## MnFe2Si in Fm-3m
RPBE results
theoretical VBM–CBM gap: 0.00 eV